Simulation summary

## Co(CO)<sub>3</sub>* → Co(CO)<sub>2</sub>* + CO* on Co-precovered, Si-terminated CoSi<sub>2</sub>(111) (2.7 Co/nm²), 1.12 nm² surface supercell
optB88-vdW//rev-vdW-DF2 results
remark: this method puts whole depositions too far uphill; the program warned about an electronic state
reaction energy (each species adsorbed separately): -0.21 eV

## Si(001) surface covered with SiO<sub>2</sub>, Si dangling bond (backed by three Si, a centre of the Pb family) near the interface, 0.9 Å into the Si from interface 1, total charge -1, reaction: Si-H + H in a bond of the channel → bare Si + H2
r²SCAN results
remark: one path at one site in one model; the bonds that change differ from those named; the reactants have a lower arrangement; the same calculation in HSE06 missed its lab check
forward barrier: 0.31 eV
reaction energy (final less initial state): -0.21 eV

## alpha-GaN, defect pair of a Ca-on-Ga substitution and a Zn-on-Ga substitution (CaGa–ZnGa), most stable configuration of each charge state
HSE results
remark: the pair may not be bound; not checked against measurements
lowest principal value of the elastic dipole (positive if it expands the crystal) (charge -2, Fermi level at the valence band top): 15.9 eV
middle principal value of the elastic dipole (positive if it expands the crystal) (charge -2, Fermi level at the valence band top): 16.7 eV
highest principal value of the elastic dipole (positive if it expands the crystal) (charge -2, Fermi level at the valence band top): 18.3 eV

## 4H-polytype SiC(0001) with every topmost Si atom bearing one OH, ordered monolayer of the aminosilane C10H12F5NSi (O-H* + R-SiMe2(NMe2) → O-SiMe2R* + HNMe2, R = pentafluorophenyl), surface density 3.05 molecules per nm², 2 in each cell
r²SCAN+rVV10 on rev-vdW-DF2 geometries results
remark: not checked against measurements; on the hexagonally stacked one of this polytype's two terraces
reaction energy per molecule (from the uncoated surface and the gas, negative if favourable): 0.26 eV

## Cl-covered Ge(001)-2×1, reaction SiH4(g) + Cl* → SiH3* + HCl(g) (exchange with a surface group; the two bonds swap partners) at a surface Sn atom next to Ge, 2.56 nm² cell
ωB97M-V//r²SCAN+rVV10 with a CCSD(T) cluster correction results
remark: not checked against measurements
adsorption energy before reaction (negative if bound): -0.23 eV
reaction energy (from the separated reactants to the separated products): 0.12 eV
reaction energy (from the separated reactants to the adsorbed products, before desorption): 0.00 eV
desorption energy of the gaseous product: 0.12 eV

## first transition state (TS1) for HF<sub>2</sub>⁻ attack on In(OH)F(H<sub>2</sub>O)-OIn(OH)<sub>2</sub>(H<sub>2</sub>O) (a cluster representing In<sub>2</sub>O<sub>3</sub>) leading to In–O bond rupture in water, 3 further explicit waters, etchant at 1 mol/L, a path on which the metal first binds the new group; at this point: In-F forms
ωB97M-V/SMD//B3LYP-D4 results
In-O Wiberg bond order (bond to the leaving group): 0.38
intrinsic atomic orbital charge on the central In: 1.61 e
intrinsic atomic orbital charge on the leaving O: -0.90 e
In-F Wiberg bond order (forming bond): 0.11

## Zn vacancy with added H near the interface of amorphous Al2O3 on ZnO(11-20), 2.3 Å deep in ZnO, measured from interface 1
TASK results
remark: one site in one model; one charge is only metastable; the defect moves or rebonds away from this site; the same calculation in HSE06 missed its lab check
transition level above valence band of ZnO (+3/+2): -1.31 eV

## wurtzite AlN with Mg on 8.33% of the cation sites and Zr on 8.33% of the cation sites, (0001) film at 0% biaxial strain, one quasi-random Al40Mg4Zr4N48 cell, uniform polarization reversal through the layered hexagonal structure
GGA-PBEsol results
remark: the same calculation in r2SCAN+rVV10 missed its lab check; real films switch at far lower fields
intrinsic coercive field from the path's steepest slope (forward): 26.4 MV/cm
intrinsic coercive field from the path's steepest slope (backward): 25.7 MV/cm

## the reaction NH3* → NH2* + H* on Mo(321) precovered with 3.0 (CH3)3CN per nm², 1.67 nm² cell
rev-vdW-DF2 results
remark: the layer has a lower arrangement that the search missed; counts from the reactant's rearranged layer; the top may be too high, as its layer is in a higher form than the reactant's; the search may have missed a lower arrangement of the layer
N-H distance in the transition state (breaking bond): 1.34 Å
magnitude of the transition state's imaginary frequency (rigid slab): 1293 cm-1
net Bader charge on the adsorbate in the transition state: -0.32 e
zero-point correction to the forward barrier: -0.20 eV

## Ta_W substitutional defect in amorphous W<sub>50</sub>Si<sub>20</sub>N<sub>30</sub>, site-averaged
RPBE on r²SCAN geometries results
remark: not checked against measurements; a learned potential made the glass; some hops don't start from their lowest state; sites were chosen for an easy hop of the host's atom
binding energy to a neighbouring W vacancy (positive if they attract): 0.10 eV
barrier to hop into a neighbouring W vacancy: 0.97 eV
activation energy of the vacancy hop relative to W's own (barrier difference less binding): -0.27 eV

## excess fluorine atom in a-WN, ensemble average over cells, tunneling effects ignored
r²SCAN + harmonic transition-state theory results
remark: not checked against measurements; a cell of the glass isn't fully settled; the settled glass's own saddles weren't calculated, which makes the barrier unsure; a most stable site has a host atom moved to another place, and a lower one may have been missed; for H in metallic glasses such barriers are mostly above the measured ones; a learned potential made the glass; may be off by several orders of magnitude
log10 of the diffusivity in m²/s (25 °C): -54.6
log10 of the diffusivity in m²/s (100 °C): -45.0
log10 of the diffusivity in m²/s (400 °C): -28.0

## TaN(001)/monoclinic HfO<sub>2</sub>(001)/TaN(001), Ta atom (bonded to 5 N at 2.06 to 2.38 Å; 2.1 Å from the defect's centre; in the electrode's outer plane) at an O vacancy (1.9 Å into the monoclinic HfO2(001) from the electrode's outer plane) in a stack
PBEsol ΔSCF on r²SCAN geometries results
remark: atoms' shifts narrowly missed their lab check; one small model of the interface; the stack has a lower, rebuilt form; atoms move off their sites
core-level Ta 4f binding-energy shift (relative to the same atom without the defect): -0.33 eV
initial-state part of the Ta 4f shift (relative to the same atom without the defect): -0.36 eV
final-state (screening) part of the Ta 4f shift (relative to the same atom without the defect): 0.03 eV